Computed values

According to r²SCAN, with a whole hole, F6NO2Pt (space group Cmmm) (remark: may be 1 to 2 eV off in a magnet with no gap) has a full-core-hole first-peak position in N 1s XAS of 405.75 eV, a N K-edge energy at the first inflection point (full core hole) of 405.3 eV and a position of the nitrogen K-edge absorption maximum in the full core-hole (FCH) approximation of 405.8 eV.